Calculated properties

beta-silicon nitride, Au at an interstitial site (Au(i)), charge -2, spin 1/2, about Cs symmetry, nucleus: N with 3 Si at 1.69 to 1.82 Å, 1.82 Å from the atom with the most spin, mean of 2 alike / r2SCAN on HSE06 geometries (remark: this charge is never the stable one) / quadrupolar coupling constant CQ for nitrogen-14 -2.11 MHz / local spin population from Voronoi analysis 0.048 electrons